We ran DFT (r2SCAN) on triclinic GaSe2 in P1 (+2.4% uniaxial strain along [100]) and found that its effective mass of electrons is 0.25 m0.
When trigonal RbMgCrCl6 in P312 (spins ferromagnetic) is calculated with DFT (r2SCAN), the magnetic moment per atom is 0.33 μ_B/atom.